First-principles data

[r2SCAN meta-GGA] BaCuBiTe3 (P-1), neutral Cu vacancy, 36-atom cell: mean outward shift of the defect site's first shell of neighbours = 0.064 Å, largest shift of a host atom = 0.390 Å
[DFT (PBEsol)] (100) orthorhombic MgPd₂As surface (Cmcm), 8.3 Å film: density of states within about 0.2 eV of the Fermi level = 0.457 states/eV per atom
[rev-vdW-DF2] In3Al3P4Sb2 (P1), neutral P vacancy (site 2 of 4), 24-atom cell, from the pure elements (remark: doubtful: it includes the strain energy of another functional's geometry): formation energy = 2.85 eV
[DFT (PBEsol)] tetragonal Mg₂La₃Ag (P4/mmm): elastic constant C33 = 47.53 GPa, elastic constant C44 = 30.09 GPa, Poisson's ratio (Hill average) = 0.310